Computed values

compound & symmetry & theory & remark & result \\
\hline
BrCl$_{3}$CsCu$_{2}$Rb & Cm, #8 & PBEsol+U & - & average electron effective mass 0.36 m_e \\
CdSTe$_{2}$Zn$_{2}$ & I$\bar{4}$m2, #119 & vdW-DF-C09 & - & heat of formation -0.4 eV/atom \\
Mg2YAg & F-43m & optB86b-vdW & without LO-TO splitting & highest phonon wavenumber at q = 0 (without LO–TO splitting) 247 1/cm \\
AgCo$_{4}$ZnZr$_{4}$ & C2/m, #12 & AM05 & doubtful: it includes the strain energy of another functional's geometry & heat of formation -0.3 eV/atom \\